Crystal	Space group	System	Theory	Remark	Result
titanium trialuminide	No. 139	carbon trapped by the titanium vacancy, C next to 4 Al and 1 Ti	r2SCAN	not checked against measurements; a site further from the vacancy may bind it more	binding energy of interstitial C to the vacancy (positive if they attract, without zero-point energy) -0.37 eV; binding energy of interstitial C to the vacancy (positive if they attract, with zero-point energy) -0.36 eV
LaScO₃ perovskite	-	(111) film at -2% biaxial strain, space group P21/c	r2SCAN+rVV10	not checked against measurements	effective coordination number of Sc 6; largest displacement of Sc from its ideal site 0.00 Å; largest displacement of O from its ideal site 0.57 Å
diamond-cubic germanium	-	substitutional H dopant (HGe), charge -3, H relaxed off the site, like an interstitial beside a vacancy, no free-carrier scattering	PBEsol (partly with r2SCAN force constants) + T-matrix and Boltzmann transport	the same calculation in r2SCAN missed its lab check on dopants that give free carriers; rough, as it's largely extrapolated to long waves; rough, as its electronic state depends on the k-points; the host's gap nearly or wholly closes in this functional; rough, as an atom is too loosely held to be harmonic; sensitive to a small gap between the defect's levels	lattice thermal conductivity at 300 K (1e21 defects/cm³) 3.92 W/(m K)
gaseous Ni(PF3)2	-	-	PBE0-D3(BJ)	-	dipole moment 1.82 D; HOMO energy -6.92 eV; calculated HOMO-LUMO gap 4.81 eV; zero-point energy 54.5 kJ/mol; standard entropy at 298 K 440 J/(mol K); harmonic wavenumber of the strongest infrared band 850 cm-1
reactant complex of the gas-phase oxidative addition Rh(EtCp) + HCl → RhH(EtCp)Cl	-	triplet	r2SCAN-D4//ωB97X-D3(BJ)	not checked against measurements	enthalpy at 298 K relative to the separated reactants -67.5 kJ/mol
Si(001)/SiO₂/ZrO₂ stack	-	Si atom (bonded to 4 O at 1.60 to 1.63 Å; 2.5 Å into the amorphous SiO2 from the SiO2/ZrO2 interface nearest the channel's upper face) in a stack	r2SCAN ΔSCF on HSE06 geometries	atoms' shifts narrowly missed their lab check; one small model of the interface; the frozen core made Si's shifts 12% too large in test molecules; includes this model's interface dipole	core-level Si 2p binding-energy shift (relative to the mean line inside the Si) 3.65 eV
gas-phase reaction GaH2Br → GaHBr + H	-	-	a collision-limit estimate on r2SCAN-D4//PBE0-D3(BJ)	not checked against measurements	log10 of an upper bound on the high-pressure rate constant in s⁻¹ (200 °C) -17.7; log10 of an upper bound on the high-pressure rate constant in s⁻¹ (300 °C) -11.6; log10 of an upper bound on the high-pressure rate constant in s⁻¹ (400 °C) -7.4
the gas-phase reaction Ir(Me-amd)3 → Ir(Me-amd)2 + Me-amd	-	Me-amd: N,N'-dimethylacetamidinato	a collision-limit estimate on ωB97M-V//PBE0-D3(BJ)	not checked against measurements	log10 of an upper bound on the high-pressure rate constant in s⁻¹ (200 °C) -9.6; log10 of an upper bound on the high-pressure rate constant in s⁻¹ (300 °C) -4.3; log10 of an upper bound on the high-pressure rate constant in s⁻¹ (400 °C) -0.7
ZrAu₃	No. 59	r2SCAN structure, axes a < c < b	r2SCAN	-	product ρλ of resistivity and mean free path (constant mean free path, along a) 17.1 ×10⁻¹⁶ Ω m²; product ρλ of resistivity and mean free path (constant mean free path, along b) 9.34 ×10⁻¹⁶ Ω m²; product ρλ of resistivity and mean free path (constant mean free path, along c) 20.0 ×10⁻¹⁶ Ω m²; product ρλ of resistivity and mean free path (constant mean free path, from the conductivity's mean over directions) 13.9 ×10⁻¹⁶ Ω m²
clean TiN (100) facet	-	reaction CF3C2H4SH → C3H4F3S* + H* (by S-H scission, with the H going to the surface's N), 1.16 nm² cell	r2SCAN+rVV10	-	H-N distance at the transition state (a bond that the reaction forms) 1.51 Å; S-H distance at the transition state (a bond that the reaction breaks) 1.52 Å; lower bound on the transition state's imaginary frequency 587 cm-1
magnesium solute at the Σ11[1-10](113) symmetrical tilt grain boundary in face-centered cubic rhodium	-	one solute atom per 0.84 nm²	RPBE	only its sign in r2SCAN was checked against measurements	Rice-Wang change in the work of separation per solute atom (negative if embrittling) (solute at its most stable site on either fracture surface) -0.47 eV
two H atoms trapped in an O vacancy in low-density amorphous InGaZnO₄ (ρ = 5.53 g/cm³)	-	mean over sites	HSE06 (relaxed in HSE06) + transition-state theory with r2SCAN prefactors	a learned potential made the glass; not checked against measurements	log10 of the lowest-barrier hop's rate per second (charge 0, from two H on metals to H2, at 100 °C) -5.6; log10 of the lowest-barrier hop's rate per second (charge 0, from two H on metals to H2, at 250 °C) -0.1; log10 of the lowest-barrier hop's rate per second (charge 0, from two H on metals to H2, at 400 °C) 2.9